I substituting for C (IC) in 3C-silicon carbide (defects of charge +3, ignoring scattering from mobile carriers) was studied in r2SCAN + T-matrix and Boltzmann transport (remark: this method missed its lab check on dopants that give free carriers; the defect's scattering is probably a little low; may not be converged in the phonon mesh; rough, as it's largely extrapolated to long waves), where its lattice thermal conductivity at 300 K for a defect concentration of 1 × 10²¹ cm⁻³ equals 54.3 W/m·K.
Within DFT (r2SCAN), a Si dangling bond (backed by three O) with added F near the interface of SiO2 on Si0.75Ge0.25(110) strained to Si (within non-crystalline SiO2, 4.3 Å from interface no. 2) (remark: one site in one model; the site was built around H, so may be tight; a lower structure may be missing; not checked against measurements) is found to have a binding energy (positive if bound) relative to interstitial F 5.9 Å into the amorphous SiO2 (Fermi level at the VBM of Si0.75Ge0.25) of 3.65 eV, a binding energy (positive if bound) relative to interstitial F 5.9 Å into the amorphous SiO2 (Fermi level at mid-gap of Si0.75Ge0.25) of 3.65 eV and a binding energy (positive if bound) relative to interstitial F 5.9 Å into the amorphous SiO2 (Fermi level at the CBM of Si0.75Ge0.25) of 3.39 eV.
Within r2SCAN on r2SCAN+rVV10 geometries, an O atom (bonded to C, and to Ti of the surface) of intact adsorbed HCOOH on bare TiO2 anatase (101) surface (at a coverage of 0.86/nm²) is found to have a ground-state Bader charge of O of -1.24 e, a final-state partial charge on O from Bader analysis, including the charge of the core hole of -0.71 e and a Bader electron gain ΔN of the adsorbate in response to core ionization (overestimates the transferred charge) of 0.16.
Within DFT (r2SCAN), Ti at the W Σ3 (111) symmetric tilt GB with [1-10] tilt axis (bcc) (W-site substitution at the site of greatest compression, GB area per solute 0.70 nm²) (remark: this method missed its lab check) is found to have an impurity segregation energy with respect to the substitutional position in bulk W (negative = attractive) of 0.65 eV.
Within rev-vdW-DF2//r2SCAN+rVV10, the reaction F* + aniline → NHPh* + HF on TiN(111) with F adsorbed at full coverage in the would-be N positions of the next layer (lateral cell area: 0.93 nm²) (remark: not checked against measurements) is found to have a ΔE_rxn (separated reactants → adsorbed products) of 1.00 eV, an energy of the separated products relative to the separated reactants of 1.22 eV and an E_des of the gaseous product of 0.22 eV.
Lu3Ru2Ge3 in Cmcm (r2SCAN structure, axes a < b < c) was studied in r2SCAN + spin-orbit coupling, where its product of bulk resistivity and electron mean free path for current along a, with constant mean free path equals 20.8 ×10⁻¹⁶ Ω m², its ρ₀λ product along b (constant mean free path approximation) equals 41.3 ×10⁻¹⁶ Ω m², its c-axis ρ₀λ figure of merit in the constant-mean-free-path approximation equals 60.6 ×10⁻¹⁶ Ω m² and its resistivity-mean free path product ρλ in the constant-λ approximation (from the orientationally averaged conductivity) equals 33.8 ×10⁻¹⁶ Ω m².
Within DFT (r2SCAN), an O atom (bonded to 1 Ga and 3 Zn; 3.09 Å from the defect) at an O vacancy holding one H (charge +1; as H on metal; the missing O was bonded to 2 In, 1 Ga and 1 Zn; nearest metals Ga at 1.6 Å, Zn at 2.0 Å, In at 2.2 Å, In at 2.6 Å and Zn at 3.3 Å) in a-InGaZnO4 cooled at a rate of 3 × 10¹² K/s (remark: such values missed their lab check; a learned potential made the glass) is found to have an electric quadrupole coupling constant C_Q of the O-17 nucleus of 2.72 MHz and an asymmetry parameter η of the electric field gradient tensor of 0.41.
Y substituting for In (YIn) in ZB indium(III) phosphide (charge q = 0, n_def = 1×10²⁰ cm⁻³) was studied in HSE06 (partly with r2SCAN force constants) + T-matrix and Boltzmann transport (remark: the same calculation in r2SCAN missed its lab check), where its lattice thermal conductivity κL at 300 K in the mass-only approximation for defect scattering equals 61.2 W/m·K and its lattice thermal conductivity at 300 K with defect scattering from force-constant changes only equals 30.4 W/m·K.
HfO2 (polar orthorhombic Pca2₁) doped with Ba on 3.12% of the cation sublattice and charge-balanced by vacancies on 1.56% of O sites ((111) film, +3% biaxial strain, Hf31BaO63 SQS cell, homogeneous polarization switching with polar and spacer layers interchanged) was studied in HSE06 on r2SCAN+rVV10 geometries, where its computed energy band gap (at the transition state) equals 5.71 eV.
the gas-phase reaction WCl4 + NH3 → WCl3(NH2) + HCl was studied in ωB97M(2)//PBE0-D3(BJ) (remark: not checked against measurements; the barrier from the reactants' complex may be much higher), where its Δ‡H (one step, 298 K, from separated reactants) equals 43.5 kJ/mol.
the gas-phase dissociation HfCl4(C2H4)⁻ → HfCl3(C2H4)⁻ + Cl was studied in ωB97M-V//ωB97X-D3(BJ) (remark: not checked against measurements), where its reaction energy for dissociation at 0 K equals 3.69 eV.
A complex of F substituting for O and N substituting for O (FO–NO) in monoclinic hafnia (charge -1, spin 1/2, on the O site with 4 Hf at a mean 2.20 Å and the O site with 3 Hf at a mean 2.08 Å, about C1 symmetry, nucleus: Hf with 7 O at 2.07 to 2.24 Å, 3.19 Å from the atom with the most spin) was studied in DD-PBE0 on HSE06 geometries (remark: hardly checked against measurements for such a metal; the orbital term is left out, and may be large; the isotropic part lacks core polarization), where its isotropic hyperfine coupling constant of ¹⁷⁷Hf equals -17.9 MHz and its ¹⁷⁷Hf anisotropic hyperfine parameter b (A∥ = a + 2b) equals 6.40 MHz.
Ru(acac)2(CO)2 adsorbed on Ru(0001) precovered with 15.7 Si per nm² (1.59 nm² cell, acac: acetylacetonate) was studied in rev-vdW-DF2 (remark: the search may have missed a lower arrangement of the layer), where its r_max(C–C), adsorbate-internal bonds equals 1.51 Å, its maximum Ru-O bond length within the adsorbate equals 2.08 Å, its maximum C-O bond length within the adsorbate equals 1.29 Å and its Ru-C bond length of the adsorbed species equals 1.86 Å.
Within LAK with a full core hole on r2SCAN geometries, an O atom (neighbours Zn at 2.04 Å (which has 4 O), In at 2.16 Å (5 O), In at 2.25 Å (5 O), In at 2.27 Å (6 O); 2.88 Å from the defect) at an O vacancy (charge 0; the missing O was bonded to 2 In and 2 Ga; nearest metals Ga at 1.5 Å, Ga at 1.9 Å, In at 2.4 Å, In at 2.5 Å and Zn at 3.5 Å) in amorphous In-Ga-Zn oxide (In:Ga:Zn = 4:2:3) (1 eV broadening, energy scale calibrated to ZnO's measured peak) (remark: such values missed their lab check; a learned potential made the glass; it may ionize in a larger cell) is found to have an O K-edge absorption onset at a cross section of 0.25 Mb of 531.50 eV, an intensity-weighted mean energy of the O K-edge absorption (528–548 eV) of 537.99 eV, an O K-edge XAS peak position (1st of 2 peaks) of 533.0 eV and an E_peak (O K-edge XAS, 2nd of 2 peaks) of 536.7 eV.
Within transition-state theory on rev-vdW-DF2//r2SCAN+rVV10, the reaction Ru(EtCp)2 → C14H17Ru* + H* (by C-H scission; Ru(EtCp)2 = bis(ethylcyclopentadienyl)ruthenium) at a full inhibitor layer of ethanol (bound by EtOH → C2H5O* + ½ H2; 5.9 per nm²), less one molecule per cell, on clean Mo(110) (surface cell area 1.54 nm², p = 10 Pa) (remark: not checked against measurements; assumes that the H is carried off; the reference layer relaxed to a lower form; with estimated vibrations) is found to have a log10 of the net turnover frequency in s⁻¹ at 150 °C, neglecting competing reactions of -5.9, a log10 of the net turnover frequency in s⁻¹ at 250 °C, neglecting competing reactions of -5.1 and a log10 of the net turnover frequency in s⁻¹ at 350 °C, neglecting competing reactions of -4.5.
Within HSE06 ΔSCF on r2SCAN+rVV10 geometries, a surface N atom (bonded to 2 H and Si, and to Si of the adsorbate; 0.9 Å below the adsorbate-free surface's top heavy atom) beside intact adsorbed SiF4 on amorphous Si3N4 slab terminated by NH2 (4.3 nm⁻²) and NH (4.3 nm⁻²) (at a coverage of 0.86/nm²) (remark: its lab check passed, but had no case like this; one small patch, and a learned potential made the glass; the surface is metastable, as it has a lower form; at best metastable, as a reacted form is lower) is found to have a N 1s BE (vs. E_vac of the adsorbate-free surface, one-point calibration to experiment) of 403.76 eV and a N 1s CLS relative to the substrate component of 2.69 eV.
Within ωB97M-V//r2SCAN+rVV10, C2H6/α-cristobalite SiO2(101), surface groups: 2.4 OSiMe3 nm⁻² + 2.4 OH nm⁻² (adsorbed as the whole molecule, 0.61 per square nanometre) (remark: not checked against measurements; one of several forms of this termination) is found to have an Ead (negative values indicate attraction to the surface) of -0.35 eV.
the gas-phase reaction Co(MeCp)(chd) → Co(MeCp) + chd (chd: 1,3-cyclohexadiene) was studied in a collision-limit estimate on ωB97M(2)//PBE0-D3(BJ) (remark: not checked against measurements; far from the other functionals), where its log10 of the upper limit to the high-pressure-limit rate constant (s⁻¹) at 200 °C equals -27.6, its log10 of the upper limit to the high-pressure-limit rate constant (s⁻¹) at 300 °C equals -19.1 and its log10 of the upper limit to the high-pressure-limit rate constant (s⁻¹) at 400 °C equals -13.2.
a NaCl-type MgO–BeO superlattice with (111) orientation (2 and 1 cation planes in turn, stress-free, space group Pc, pseudocubic axes a ≤ b ≤ c) was studied in DFT (LDA) (remark: the same calculation in PBEsol on the r2SCAN+rVV10 structure missed its lab check; the rock-salt cell is probably only metastable; the rock-salt cell is far from its ideal form; functionals give different space groups), where its electronic dielectric constant along a equals 3.10, its ε∞ along b equals 3.10 and its ε∞ along c equals 3.12.
an adsorbate layer of Al(CH3) on Al3Ta(110) with Al termination (simulation cell of 1.4 nm² in the surface plane) was studied in optB88-vdW//rev-vdW-DF2 (remark: not checked against measurements), where its average formation energy per adsorbate at a coverage of 12.2 nm⁻², relative to bulk Al and gas-phase CH4 and H2 equals 0.64 eV.
the first transition state in the aqueous cleavage of the Si-O bond of Si(OH)3-OZr(OH)3 (a cluster model of a silicate of Zr) by water (helped by H3PO4) (3 further explicit waters, etchant at 1 mol/L, associative path; at this point: Si-O forms) was studied in B3LYP-D4/C-PCM, where its Si–O_LG distance (LG: leaving group) equals 1.668 Å, its magnitude of the imaginary vibrational frequency equals 143 cm^-1, its forming Si–O bond distance equals 2.249 Å and its ∠(incoming group···central atom–leaving group) equals 85 deg.
The reaction SiHCl(g) → SiHCl* (addition to dangling bonds; the Si atom bridges the two sites) at the two atoms of one dimer (bare Ge and bare Ge) on Cl/Si(001)-(2×1), Cl-covered everywhere but the reaction site (2.36 nm² slab cell) was studied in RPBE//r2SCAN+rVV10 (remark: not checked against measurements), where its E(product) − E(separated reactants) equals -1.91 eV.
Within r2SCAN-D4//ωB97X-D3(BJ), the gas-phase bond fission of SbF5 yielding SbF4 + F (remark: not checked against measurements) is found to have a bond dissociation energy (BDE) at 0 K of 4.14 eV.
A lattice vacancy (VSi) in diamond cubic silicon (overall spin moment 0 μB when the defect charge is 0, 1 μB when it is -1) was studied in HISS + one-dimensional multiphonon theory with HSE06 coupling (remark: the spin is unsure; a lower electronic state was found; from an extrapolated curve; such values missed their lab check badly, and real capture can be far faster), where its direct multiphonon-emission cross section for conduction-band electron capture at 300 K, q = 0 equals 6.1e-16 cm².
Within LAK on r2SCAN geometries, a Zn atom (bonded to 4 O; 3.17 Å from the defect) at an O vacancy holding one H (charge -1; as H on metal; the missing O was bonded to 3 Ga; nearest metals Ga at 1.8 Å, Ga at 1.9 Å, Ga at 2.3 Å, Zn at 3.1 Å and Zn at 3.2 Å) in amorphous Ga-Zn oxide (Ga:Zn = 1:1) (remark: such values missed their lab check; a learned potential made the glass; metals trap two of the electrons, and in HSE06 such forms are almost never as stable as charge +1) is found to have a zinc-67 quadrupolar coupling C_Q of -22.0 MHz.
Within rev-vdW-DF2, CO/β-Mo2N(001) (mixed Mo/N termination) (remark: this method missed its lab check on binding energies) is found to have an adsorption free energy in the harmonic approximation at 200 °C and 10 Pa of -0.86 eV, an adsorption free energy in the harmonic approximation at 300 °C and 10 Pa of -0.61 eV and an adsorption free energy in the harmonic approximation at 400 °C and 10 Pa of -0.37 eV.
Within HSE06 on r2SCAN geometries, a Ga atom (neighbours O at 1.84, 1.85, 1.88 and 1.95 Å; nearest metal Zn at 2.81 Å; 2.1 Å from the defect) at an O vacancy holding one H (charge 0; as H on metal; the missing O was bonded to 3 Ga; nearest metals Ga at 1.7 Å, Ga at 1.9 Å, Ga at 2.1 Å, Zn at 2.6 Å and Zn at 3.4 Å) in amorphous gallium-zinc oxide (1:2 Ga:Zn) (remark: not checked against measurements; a learned potential made the glass; it may ionize in a larger cell; this method's Ga and In couplings were 30 to 70% too small in two measured radicals; the isotropic part lacks core polarization; this form is never the stable one in HSE06) is found to have a ⁶⁹Ga Fermi-contact hyperfine constant of 200 MHz, a ⁶⁹Ga principal HFCC (smallest in magnitude) of 184 MHz, a ⁶⁹Ga HFC tensor principal value of intermediate magnitude of 185 MHz and a largest-magnitude principal value of the ⁶⁹Ga hyperfine tensor of 230 MHz.
Within detailed balance with unit sticking on rev-vdW-DF2, WOF* on Si-terminated t-WSi2(112) (remark: this method missed its lab check on binding energies) is found to have a base-10 logarithm of the desorption rate constant in s⁻¹ at 200 °C of -43.6, a base-10 logarithm of the desorption rate constant in s⁻¹ at 300 °C of -32.8 and a base-10 logarithm of the desorption rate constant in s⁻¹ at 400 °C of -25.2.
Within hybrid DFT (HSE06), O-site N in amorphous In-Ga mixed oxide ([In]:[Ga] = 1:5) (O site originally coordinated by two Ga at 1.87 and 1.89 Å and one In at 2.13 Å) (remark: a learned potential made the glass; not checked against measurements, and a related check on crystals missed; a single hole may be bound too weakly; one site in one model) is found to have a correlation energy U of -0.26 eV.
the reaction RhO(cod)* → RhO* + cod* on Rh(211) (cod: 1,5-cyclooctadiene) was studied in harmonic transition-state theory on r2SCAN+rVV10//rev-vdW-DF2 (remark: the same calculation in rev-vdW-DF2 missed its lab check on barriers; the slab's lower magnetic state isn't used), where its log10 k_fwd (s⁻¹) at 200 °C equals 6.7, its log10 k_fwd (s⁻¹) at 300 °C equals 7.9, its log10 k_fwd (s⁻¹) at 400 °C equals 8.7 and its log10 of the reverse reaction rate per site in s⁻¹ at unit coverages and 300 °C equals 3.9.
Sn on Se's site in zinc-blende ZnSe in F-43m was studied in hybrid DFT (HSE06), where its PL band width W(300 K) for electron capture by the +1 state equals 0.45 eV.
Within PBE0-D3(BJ)//ωB97X-D3(BJ), the gas-phase ion-pair formation e⁻ + SiCl3(dmae) → SiCl2(dmae)⁺ + Cl⁻ + e⁻ (dmae: 2-dimethylaminoethoxo) (remark: not checked against measurements) is found to have a 0 K thermochemical threshold energy of 5.76 eV.